Calculated properties

Calculations on CrV2TiN4 in Cmmm with DFT-r2SCAN (remark: doubtful: it includes the strain energy of another functional's geometry) yield an energy relative to the P2/m order of 58.40 meV/atom.

With r²SCAN+SOC, we obtain for BaSrCdLaTe4 in Imma (Imma order with 100% unlike pairs) (remark: doubtful: it includes the strain energy of another functional's geometry) an energy relative to the P2/m order of 14.00 meV/atom.

With TM, we obtain for InLaCa2S4 in Cmmm (remark: doubtful: it includes the strain energy of another functional's geometry) an energy relative to the P2/m order of -5.341 meV/atom.

Calculations on Co2Lu2Y2Mg3 in Pm with HISS (remark: doubtful: it includes the strain energy of another functional's geometry) yield an energy relative to the P2/m order of -4.321 meV/atom.

With DFT-HSE06, we obtain for ordered PbS0.25Se0.5Te0.25 in Cmmm an energy relative to the P2/m order of -15.54 meV/atom.

With PET-OMAD-S (machine-learned potential), we obtain for ordered CdHf0.5Zr0.5N2 in Cmmm an energy relative to the P2/m order of 183.7 meV/atom.

Calculations on PtCoSe4 in P1 with DFT-HSE06 (remark: doubtful: it includes the strain energy of another functional's geometry) yield an energy relative to the P2/m order of 1.369 meV/atom.

Calculations on TaZrMg2N4 in Cmmm with PET-OMat-S (machine-learned potential) yield an energy relative to the P2/m order of -12.26 meV/atom.

Calculations on AlSnGaNi2 in P21/m with DFT (LDA) (remark: doubtful: it includes the strain energy of another functional's geometry) yield an energy relative to the P2/m order of 4.304 meV/atom.

Calculations on AgCa2SbS4 in Cmmm with WC (remark: doubtful: it includes the strain energy of another functional's geometry) yield an energy relative to the P2/m order of -79.80 meV/atom.

With r²SCAN+D3(BJ), we obtain for PtZr2HfSe8 in Pm an energy relative to the P2/m order of -4.457 meV/atom.

With DFT-r2SCAN, we obtain for SnCaCs2O4 in P1 an energy relative to the P2/m order of -0.319 meV/atom.

Calculations on ordered Sr2AsCl0.5Br0.5 in P-1 (P-1-type ordering) with CAM-B3LYP (remark: doubtful: it includes the strain energy of another functional's geometry) yield an energy relative to the P2/m order of -0.323 meV/atom.

Calculations on YCd2SrTe4 in Imma (ordering with Imma symmetry, 62% of pairs unlike) with DFT (LDA) (remark: doubtful: it includes the strain energy of another functional's geometry) yield an energy relative to the P2/m order of -20.80 meV/atom.

With RPA@r²SCAN, we obtain for ordered Sc0.625Ga0.375N in Cmm2 an energy relative to the P2/m order of -5.170 meV/atom.

Calculations on ordered Sr0.5Ca0.5Sn0.5Ge0.5Se2 in P-1 with r²SCAN+rVV10 yield an energy relative to the P2/m order of -21.58 meV/atom.

Calculations on Nb2V2Pt in Pm (Pm order with 52% unlike pairs) with AM05 (remark: doubtful: it includes the strain energy of another functional's geometry) yield an energy relative to the P2/m order of -16.37 meV/atom.